First-principles data

bcc Mo Σ11 (113)[1-10] symmetric tilt grain boundary containing Mg, substituting for Mo 1.1 Å from the boundary plane, one solute atom per 0.99 nm² by r2SCAN meta-GGA (remark: this method missed its lab check) => impurity segregation energy with respect to the substitutional position in bulk Mo (negative = attractive) 0.02 eV